{"formula": "solid Er2(OtBu)2(C5H5)4", "case": "crystalline molecular solid, P21/c symmetry, primitive-cell Z = 2", "xc": "rev-vdW-DF2", "mean Er-O bond length [Å]": 2.246, "mean Er-C bond length [Å]": 2.665, "average distance between bridged Er atoms [Å]": 3.461, "shortest C···H contact between neighbouring molecules [Å]": 2.68, "minimum intermolecular C–C distance [Å]": 3.29, "minimum intermolecular H–H distance [Å]": 2.21}